DFT results

At the r2SCAN meta-GGA level, niccolite (nickel arsenide) (-2.4% (0001) biaxial strain) shows a frequency of the lowest Γ-point optical mode (negative values denote imaginary frequencies) of 142.6 cm-1.
According to DFT-LDA, TiNbAlC in P-3m1 (+2.4% uniaxial strain along [1-100], other dimensions held) has a ΔE vs. the undeformed cell of 7.891 meV atom⁻¹ and an axial stress under uniaxial loading (tensile positive) of 7.716 GPa.
According to r2SCAN meta-GGA, platinum digermanide in Pnnm, #58 has an electronic density of states near the Fermi level (within about 0.2 eV) of 0.353 states/eV per atom.
At the DFT (PBE) level, InAlNAs in P3m1 shows a crystal density of 4.939 g/cm3, an average nearest-neighbor distance of 2.118 angstrom, a cell length a of 3.805 angstrom, a cell length c of 6.187 angstrom and an Al-site bond distance averaged over the first neighbor shell of 1.884 angstrom.
According to PET-OMat-S (machine-learned potential), TiNb3Co8 in P-4m2, #115 has a cell volume per atom of 12.5 A^3/atom.
At the rev-vdW-DF2 level, RuCo3NiSi10 in Cm, #8 (at 12 GPa) shows an electronic density of states near the Fermi level (within about 0.4 eV) of 0.322 states/eV per atom.
According to HSEsol, a two-dimensional (2D) nanosheet of ScSbSe2Te (+2% in-plane biaxial strain) has a calculated band gap of 1.41 eV.
At the SevenNet-0 (machine-learned potential) level, NiCu2Ti in F-43m, #216 shows a frequency of the lowest Γ-point optical mode (negative values denote imaginary frequencies) of 127.3 cm-1.